First-principles data

O at the Σ9 (221)[1-10] symmetric tilt grain boundary in fcc Ir, substitutional (Ir replaced), solute loading 4.51 atoms per nm² by r2SCAN meta-GGA -> shortest O-Ir distance 2.01 Å, Bader charge of the O solute -0.83 e, expansion normal to the boundary, relative to the clean one 0.00 Å